At the scalar-relativistic Hartree-Fock level, the isolated neutral C–Ni diatomic system (lowest electronic state found, relative to the separate atoms) (remark: not checked against measurements) shows a potential energy of interaction with the atoms 0.35 Å apart of 946.1 eV, a potential energy of interaction with the atoms 0.4 Å apart of 678.1 eV, a potential energy of interaction with the atoms 0.45 Å apart of 491.6 eV, a potential energy of interaction with the atoms 0.5 Å apart of 355.2 eV, a potential energy of interaction with the atoms 0.6 Å apart of 182.7 eV and a potential energy of interaction with the atoms 0.7 Å apart of 97.07 eV.
At the scalar-relativistic PBE0 level, an isolated pair of neutral Ti and Ni atoms (lowest electronic state found, relative to the separate atoms) (remark: not checked against measurements) shows a potential energy of interaction with the atoms 0.5 Å apart of 1084.2 eV, a potential energy of interaction with the atoms 0.6 Å apart of 549.7 eV, a potential energy of interaction with the atoms 0.7 Å apart of 297.8 eV, a potential energy of interaction with the atoms 0.8 Å apart of 171.4 eV, a potential energy of interaction with the atoms 0.9 Å apart of 101.9 eV and a potential energy of interaction with the atoms 1 Å apart of 60.36 eV.